DFT results

| Compound | Case | Functional | Remark | In 1s binding energy shift without final-state effects, relative to the In average in the defect-free film [eV] | Defect-induced initial-state shift in the In 1s binding energy of the same atom [eV] |
|---|---|---|---|---|---|
| InGaZnO4 (amorphous, quench rate = 270 K/ps) | In atom (bonded to 4 O and 1 H; to 6 O without the defect; 1.92 Å from the defect) at an O vacancy holding one H (charge -1; as H on metal; the missing O was bonded to 1 In, 1 Ga and 2 Zn; nearest metals Zn at 1.7 Å, Zn at 1.8 Å, Ga at 1.8 Å, In at 2.6 Å and Zn at 3.3 Å) | DFT (r2SCAN) | not checked against measurements; a learned potential made the glass; it may ionize in a larger cell; metals trap two of the electrons, and in HSE06 such forms are almost never as stable as charge +1; without the cell's charged background, about 0.2 eV higher per unit of positive charge; with the core hole its sign may differ | 0.50 | 0.28 |